First-principles data

Mg<sub>10</sub>GaAs (Amm2)
functional: PBEsol
remark: doubtful
density of states within about 0.4 eV of the Fermi level: 0.369 states/eV per atom

Au<sub>2</sub>CuSn<sub>3</sub> (P6<sub>3</sub>/mcm), +1% biaxial strain parallel to (0001)
functional: PBE
density of states within about 0.4 eV of the Fermi level: 0.382 states/eV per atom
energy relative to the unstrained cell: 1.957 meV/atom
mean in-plane stress, positive in tension: 1.337 GPa

WMoTa2S8 (P3m1), -1% biaxial strain in the (0001) plane
functional: LDA
density of states within about 0.4 eV of the Fermi level: 0.319 states/eV per atom

Zr<sub>2</sub>WMoS<sub>8</sub> (Pm), +3% equibiaxial strain in (001), other strain components zero
functional: LDA
density of states within about 0.4 eV of the Fermi level: 0.596 states/eV per atom